formula & symmetry & theory & result \\
\hline
half-Heusler TaFeSb & F-43m & PET-OMat-S (machine-learned potential) & formation energy per atom -0.28 eV atom⁻¹ \\
Ba$_2$CN$_2$BrI & #8 & MACE-MPA-0+D3(BJ) (machine-learned potential) & Voigt–Reuss–Hill shear modulus 9.12 GPa; Young's modulus E in the Hill approximation 25.30 GPa; polycrystalline Poisson's ratio ν (Hill average) 0.387; longitudinal wave speed c$_L$ in a polycrystal 3.366 km/s; polycrystalline transverse sound velocity 1.445 km/s; Debye temperature Θ$_D$ from the average sound velocity 159.5 K \\
Sc$_2$SeSCl$_2$ & #25 & LDA & mean atomic volume 22.4 Å³ per atom \\
KMg2Cd2Bi3 & R-3m & PET-OMat-S (machine-learned potential) & c$_{44}$ 8.81 GPa; polycrystalline Poisson's ratio ν (Hill average) 0.304; longitudinal wave speed c$_L$ in a polycrystal 2.515 km/s; polycrystalline transverse sound velocity 1.335 km/s; Debye temperature Θ$_D$ from the average sound velocity 137.6 K \\